r2SCAN+U+rVV10 gives a (100) slab of triclinic MnSeO₄·5H₂O (P1̄, #2) (outermost layer O, subsurface H and SeO₂H₂) a mean E_surf of 0.40 J/m² and a mean tensile surface stress averaged over in-plane directions of 0.2 N/m.